Task: estimate the GGA-PBEsol result for GB diffusion of self-interstitial Al in CsCl-type NiAl along the symmetric Σ5 (310) boundary with tilt axis [001] (remark: not checked against measurements; the defect's lowest form includes an antisite, and might come apart).
Answer: energy change on moving the defect from bulk NiAl to the boundary (negative if energetically favourable) -4.41 eV